DFT results

r²SCAN predicts that HCoSe2 (space group Cmcm) (at 5 GPa) has a maximum first-shell H–neighbour separation r_max of 1.720 Å and a relative volume change of -5.108 %.